First-principles data

Au2SnSb [R-3m], (11-20) face, slab thickness = 4.1 Å / HSE (remark: doubtful: it includes the strain energy of another functional's geometry) / surface formation energy 0.6 J/m²
HfTi3VN5 [Cm], neutral V-on-Ti antisite (site 3 of 3), 30-atom cell, from the pure elements / r²SCAN / defect formation energy 1.5 eV
WSTe, neutral vacant Te site (Va_Te) in a sheet, 48 atoms per supercell / r2SCAN+rVV10 (remark: doubtful) / electron affinity χ 4.9 eV
KLiZnTe2 [I-4m2] / PET-OMat-S (machine-learned potential) (remark: without LO-TO splitting) / highest-frequency Γ mode without LO–TO splitting 322 cm-1